First-principles data

compound & space group & system & method & result \\
\hline
triclinic Na5AgP6O18 & P1 & - & r2SCAN & optical dielectric constant calculated with r2SCAN 2.42 \\
cubic Nb7Bi & Im-3m & spin-orbit: if heavy & Eliashberg theory (on r²SCAN's linear response, with PBEsol's spin-orbit correction) & intrinsic coherence length ξ0 (r²SCAN, SOC-corrected where applicable) 358 nm; r2SCAN λ⟨ω²⟩ with spin-orbit correction where applied 179 meV² \\
orthorhombic LaWB4 & Pbam & - & PBEsol & total magnetic moment per atom 0.00 Bohr magnetons per atom \\
CaInGaO4 & Pnma & carriers: electrons & HSE06 & me* (HSE06, lightest direction) 0.28 mₑ; HSE06 conduction-band effective mass in the heavy-mass direction 0.33 mₑ; conduction-band DOS effective mass from HSE06 0.30 mₑ; assured electron density-of-states effective mass (HSE06) 0.30 mₑ; HSE06 Fermi surface complexity factor for electrons 1; assured HSE06 conduction-band complexity factor 1 \\